DFT results

crystal, symmetry, case, method, remark, result
CoSi2, I4/mmm, "neutral Si vacancy, under -1.2% of biaxial strain in the (001) plane, 24-atom cell, Si-rich", PET-OMat-S (machine-learned potential), -, ΔE_f 2.06 eV
LiB2C4, Amm2, "neutral point defect V_C (site 1 of 3), 28-site supercell", DFT (PBEsol), -, N(E) within ~0.4 eV of E_F 0.092 states/eV per atom
VNb2N3, Pmn21, -, DFT (PBE), -, cell length a 2.908 Å; b 8.426 Å; length of lattice vector c 5.007 Å; theoretical density 7.546 g cm⁻³; average nearest-neighbour interatomic distance 2.154 Å; minimum atomic pair distance r_min 2.144 Å
Zr2SiGeO8, C2, "neutral point defect V_O (next to 1 Si), 24-site supercell", r2SCAN meta-GGA, -, theoretical max. energy gap near E_F 2.377 eV; theoretical E_gap (HOMO-LUMO) 2.377 eV
C15 Ni2Sc, -, "neutral point defect Ni_Sc, 24-site supercell", r2SCAN meta-GGA, -, N(E) within ~0.4 eV of E_F 0.798 states/eV per atom
MnSi2(101) surface, I4/mcm, film thickness 7.2 Å, PW91, doubtful: it includes the strain energy of another functional's geometry, surface energy per unit area 1.61 J m⁻²
W2SeS3, Cm, -, PBE+D3(BJ), -, mean atomic volume 18.0 Å³ per atom
Al3Ga2NP4, Cm, -, DFT (PBEsol), without LO-TO splitting, highest-frequency Γ mode without LO–TO splitting 612 cm^-1
TiSiO4, Pnc2, "neutral point defect V_Ti, 24-site supercell", DFT (PBE), -, mean outward relaxation of the nearest neighbours around the defect 0.090 Å; largest displacement magnitude among host-lattice atoms 0.185 Å
Al10Sb5PAs4, P1, -, PET-MAD-S 1.6 (machine-learned potential), -, formation enthalpy -0.41 eV/atom
BiScSb2Se3Te3, Pm, "two-dimensional crystal, 2 ML", PBE+D3(BJ), -, theoretical bandgap energy 0.25 eV
Al2NP, R3m, biaxially strained by +0.75% in the ordered crystal's own (0001) plane, DFT (PBE), -, cell length a 3.507 Å; length of lattice vector c 17.42 Å
GeSi2N4, P21/m, "neutral N vacancy (site 4 of 4), 28-atom cell", SCAN, doubtful, total spin magnetic moment of the cell 0.500 Bohr magnetons; max. atomic spin moment m_s 0.109 Bohr magnetons
Al2B3N5, C2, "neutral B vacancy (site 2 of 2), 30-atom cell", PBE0@PBE, -, theoretical max. energy gap near E_F 2.170 eV; theoretical E_gap (HOMO-LUMO) 2.098 eV; total spin magnetic moment of the cell 3 Bohr magnetons; max. atomic spin moment m_s 0.234 Bohr magnetons
Hg2Cd2RbAs3, P-4m2, -, LAK, doubtful: it includes the strain energy of another functional's geometry, "energy of mixing ΔE_mix (reference states: RbHg4As3 and RbCd4As3, both in space group P4/mmm) 68.97 meV per atom"
orthorhombic TiNiSi, Pnma, "(100) surface, 9.1 Å film", DFT-LDA, doubtful: it includes the strain energy of another functional's geometry, surface energy per unit area 3.11 J m⁻²